Ru2Ni2Cu (#139), (110) surface plane, 3.7 Å film by DFT (r2SCAN) -> calculated VBM–CBM gap 0.00 eV
SrMgPt2Sn (#119) by DFT (r2SCAN) -> unit-cell parameter a 4.361 Å, c lattice constant 11.68 Å, density 9.279 g/cm^3, mean NN distance 2.812 Å, separation of the closest pair of atoms 2.648 Å
Sc2BiSbTe6 (Cm), sheet, 2 layers by HSE06+D3 -> mean NN distance 2.907 Å, thickness d from the bottommost to the topmost atom 17.61 Å, average interlayer spacing 10.38 Å
MnSbS2Cl (Pnma), (010) surface, 7.5 Å film by r2SCAN+rVV10 (remark: not the ground state) -> magnetic moment 1.00 μ_B/atom
CrRh2Te4 (C2/m), (110) surface, 7.5 Å film by hybrid DFT (HSE06) -> vacuum work function 4.88 eV
ScZrSe, (101) thin film, about 10 Å thick (on the ordered crystal's own axes) by vdW-DF2 -> vacuum work function 2.99 eV
K2CdSnS4 (#5), (100) surface plane, 17.7 Å film by r2SCAN+D3(BJ) -> calculated VBM–CBM gap 2.31 eV; vs experiment: bulk K2CdSnS4 (monoclinic): band gap 2.2 eV
Ag7Al3 (#1), neutral Ag vacancy (V_Ag) (site 5 of 7), 30-atom cell by SCAN+rVV10 -> density of electronic states g(E) within roughly 0.4 eV on either side of the Fermi level 0.273 states/eV per atom
Ga4As3Bi (#5), Zn incorporated on the Ga sublattice (Zn_Ga) (next to 2 As and 2 Bi), 1 in 24 by hybrid DFT (HSE06) (remark: doubtful: it includes the strain energy of another functional's geometry) -> energy of substitution 0.41 eV
ZrGeO4 (C2/c), Na substituting for Zr, 1 in 4 by DFT (r2SCAN) -> total spin magnetic moment of the cell 2.999 μB, max. atomic spin moment m_s 0.561 μB
Zn3STe2 (#44), (100) surface plane, 12.4 Å film by WC -> valence band maximum below the vacuum level 5.37 eV
Ta2NiSi2 (#12) by MACE-MPA-0 (machine-learned potential) -> formation energy -0.62 eV/atom
Sc2Nb3Ge3 (Amm2), Sb substituting for Ge (site 2 of 4), 1 in 12 by DFT (r2SCAN) -> density of electronic states g(E) within roughly 0.4 eV on either side of the Fermi level 0.504 states/eV per atom
FeGa3 (P42/mnm), Mg substituting for Ga (3-fold site), 1 in 24 by r2SCAN+rVV10 (remark: doubtful) -> total spin magnetic moment of the cell 1 μB, max. atomic spin moment m_s 1.021 μB
Fe4CoNi11 (#123), Pd incorporated on the Ni sublattice (Pd_Ni) (site 1 of 4), 4.55% Pd by DFT (PBEsol) -> unit-cell parameter a 3.501 Å, c lattice constant 14.06 Å, mean dopant–neighbour distance over the 12 closest atoms 2.516 Å, relative variation of the volume per atom 1.609 %
BaYAgSe3 (Cmcm) by DFT-LDA -> calculated E_g (direct) 1.545 eV
CaGa2SnO6 (#148) by DFT-LDA -> cell volume per atom 12.6 Å³/atom
Fe3Ir (#59), (100) surface plane, 8.0 Å film by MS-PBEl (remark: doubtful) -> vacuum work function 5.00 eV
Ba2IrRh3Ga10 (#8) by DFT (r2SCAN) -> calculated VBM–CBM gap 0.00 eV
AsSe2 (#12), 2D form, 3 layers by r2SCAN+rVV10 -> cleavage energy 0.35 J m⁻²
LaIr4Ge6, (001) thin film, about 9 Å thick (on the ordered crystal's own axes), with Pb for the outermost Ge by hybrid DFT (HSE06) -> vacuum work function 4.14 eV
TiV5 (C2/m) by optB86b-vdW -> density of electronic states g(E) within roughly 0.4 eV on either side of the Fermi level 1.689 states/eV per atom
Cd6S5Te (#8), neutral S vacancy (V_S) (site 5 of 5), 36-atom cell by DFT (PBEsol) -> calculated widest gap in the density of states around E_F 0.858 eV, calculated energy of the lowest unoccupied state relative to the highest occupied state 0.858 eV
WRh3 (#194), Nb incorporated on the Rh sublattice (Nb_Rh), 1 in 18 by r2SCAN+rVV10 (remark: doubtful: it includes the strain energy of another functional's geometry) -> energy of substitution 0.52 eV